According to r2SCAN+rVV10, tetragonal W₅Si₃(110) deposited on tetragonal Mo₅Si₃(110) has a separation work of 5.61 J/m², a minimum distance across the interface d_min of 2.51 Å and a contact potential difference of -0.184 eV.

According to r2SCAN+rVV10, trigonal La₂O₃(0001) deposited on orthorhombic Sr₃As₄(010) has a separation work of 0.726 J/m², a minimum distance across the interface d_min of 2.34 Å and an interface dipole barrier of 0.00124 eV.

According to r2SCAN+rVV10, tetragonal Cr₅B₃(112) deposited on fcc Au(110) has a separation work of 3.43 J/m², a minimum distance across the interface d_min of 2.12 Å and a contact potential difference of -0.0786 eV.

At the r2SCAN+rVV10 level, tetragonal CoPt(001) deposited on orthorhombic SiSe₂(010) (remark: this method failed a lab check: work of separation) shows a separation work of 1.90 J/m².

At the r2SCAN+rVV10 level, monoclinic Ta₂O₅(110) deposited on cubic NaCl(110), coincidence cell 3 shows a separation work of 0.671 J/m², a minimum distance across the interface d_min of 2.25 Å and an interface dipole barrier of 0.335 eV.

According to r2SCAN+rVV10, R-3m YOF(0001) on Fm-3m PbSe(111) has a separation work of 0.193 J/m², a minimum distance across the interface d_min of 2.86 Å and an interface dipole barrier of -0.103 eV.

At the r2SCAN+rVV10 level, cubic TiN(100) deposited on monoclinic SrGa₄O₇(100) (remark: this method failed a lab check: work of separation) shows a separation work of 2.07 J/m².

According to r2SCAN+rVV10, MAX-phase Ti₂AlN(0001) deposited on hexagonal Nb₄AlC₃(0001) has a separation work of 4.75 J/m², a minimum distance across the interface d_min of 2.68 Å and a contact potential difference of 0.303 eV.

According to r2SCAN+rVV10, tetragonal Ga₂AsP(112) [zincblende (110)] deposited on orthorhombic YF₃(010) has a separation work of 0.265 J/m², a minimum distance across the interface d_min of 1.92 Å and an interface dipole barrier of 0.257 eV.

At the r2SCAN+rVV10 level, cubic ZrRu(110) deposited on orthorhombic Ta₃N₅(001) (remark: this method failed a lab check: work of separation) shows a separation work of 3.00 J/m².

According to r2SCAN+rVV10, rhombohedral LiPb(101̄1) deposited on tetragonal FePt(001) has a separation work of 2.40 J/m², a minimum distance across the interface d_min of 2.47 Å and a contact potential difference of -2.40 eV.

At the r2SCAN+rVV10 level, Pnma YScO3(100) on Fm-3m HgF2(110) shows a separation work of 1.97 J/m², a minimum distance across the interface d_min of 2.02 Å and an interface dipole barrier of 0.525 eV.

According to r2SCAN+rVV10, hexagonal HfB₂(0001) deposited on hexagonal AlN(0001)A (remark: this method failed a lab check: work of separation) has a separation work of 4.61 J/m².

At the r2SCAN+rVV10 level, cubic ZrN(100) deposited on hexagonal NiSb(101̄0) shows a separation work of 1.49 J/m², a minimum distance across the interface d_min of 2.89 Å and a contact potential difference of -2.59 eV.

At the r2SCAN+rVV10 level, PbFCl-type LaSF(101) deposited on cubic SrZrO₃(100), coincidence cell 3 shows a separation work of 1.48 J/m², a minimum distance across the interface d_min of 2.24 Å and an interface dipole barrier of 1.63 eV.

At the r2SCAN+rVV10 level, orthorhombic Nb₂C(100) deposited on orthorhombic Na₂PtO₂(011) (remark: this method failed a lab check: work of separation) shows a separation work of 2.36 J/m².

At the r2SCAN+rVV10 level, cubic TiW(111) [bcc (111)] deposited on orthorhombic Sn₂S₃(001) (remark: this method failed a lab check: work of separation) shows a separation work of 3.88 J/m².

According to r2SCAN+rVV10, Fm-3m Al(111) on P21 Te2O5(001) (remark: this method failed a lab check: work of separation) has a separation work of 3.00 J/m².

At the r2SCAN+rVV10 level, orthorhombic Na₂S₅(110) deposited on cubic Si(110), coincidence cell 3 shows a separation work of 1.16 J/m², a minimum distance across the interface d_min of 2.10 Å and an interface dipole barrier of -1.47 eV.

At the r2SCAN+rVV10 level, tetragonal W₅Si₃(101) deposited on hexagonal Ru(0001) shows a separation work of 5.24 J/m², a minimum distance across the interface d_min of 2.43 Å and a contact potential difference of -0.327 eV.

According to r2SCAN+rVV10, β′-TaRu(101) deposited on rhombohedral LiNbO₃(112̄0) (remark: this method failed a lab check: work of separation) has a separation work of 3.01 J/m².

According to r2SCAN+rVV10, I41/a CaMoO4(001) on Fm-3m CaTe(100) has a separation work of 0.421 J/m², a minimum distance across the interface d_min of 2.43 Å and an interface dipole barrier of -0.219 eV.

At the r2SCAN+rVV10 level, orthorhombic PdGe(101) deposited on fcc Cu(100), coincidence cell 3 shows a separation work of 2.73 J/m², a minimum distance across the interface d_min of 2.24 Å and a contact potential difference of 0.269 eV.

At the r2SCAN+rVV10 level, delafossite PtCoO₂(0001) deposited on tetragonal FeNi(101) shows a separation work of 5.98 J/m², a minimum distance across the interface d_min of 2.37 Å and a contact potential difference of -0.00458 eV.

At the r2SCAN+rVV10 level, I-42d AgGaS2(101) on Pm-3m BaSnO3(110), fit 2 shows a separation work of 0.847 J/m², a minimum distance across the interface d_min of 1.82 Å and an interface dipole barrier of 0.751 eV.

At the r2SCAN+rVV10 level, P-3m1 HfS2(0001) on R-3c Al2O3(0001) shows a separation work of 0.442 J/m², a minimum distance across the interface d_min of 2.63 Å and an interface dipole barrier of -0.290 eV.

At the r2SCAN+rVV10 level, hexagonal PrBr₃(101̄0) deposited on trigonal CaMg₂N₂(0001) shows a separation work of 0.237 J/m², a minimum distance across the interface d_min of 2.83 Å and an interface dipole barrier of 0.393 eV.

According to r2SCAN+rVV10, P-3m1 ZrS2(0001) on F-43m SiC(110), fit 3 has a separation work of 0.575 J/m², a minimum distance across the interface d_min of 1.87 Å and an interface dipole barrier of 0.806 eV.

According to r2SCAN+rVV10, P-3c1 Mg4Ta2O9(0001) on P21/c La2SiO5(010) has a separation work of 1.15 J/m², a minimum distance across the interface d_min of 1.87 Å and an interface dipole barrier of -0.289 eV.

At the r2SCAN+rVV10 level, R-3c GaF3(01-12) on R-3c IrF3(01-12) shows a separation work of 2.20 J/m², a minimum distance across the interface d_min of 1.89 Å and an interface dipole barrier of 0.505 eV.

According to r2SCAN+rVV10, I4/mmm TaNi2(001) on Fm-3m Cu(100), fit 2 has a separation work of 3.81 J/m², a minimum distance across the interface d_min of 2.21 Å and a contact potential difference of 0.542 eV.

According to r2SCAN+rVV10, fcc Au(111) deposited on orthorhombic Ag₃PSe₄(010) (remark: this method failed a lab check: work of separation) has a separation work of 0.988 J/m².